DFT results

We ran r2SCAN on interfacial Bi at coincident Cu(111)/w-AlN(000$\bar{1}$) (N-terminated) (most stable site, one solute atom per 0.72 nm², matched at 13:9 surface cells, rotated by 13.9°, AlN strained by -2.2% and -2.2%) (remark: an idealized interface, with no sites tried inside the AlN) and found that its shortest Bi–N interatomic distance involving the solute is 2.39 Å, its shortest Bi–Cu interatomic distance involving the solute is 2.85 Å, its net atomic charge of the Bi solute (Bader) is 0.57 e and its atomic volume of the Bi solute (Voronoi) is 19.0 Å3.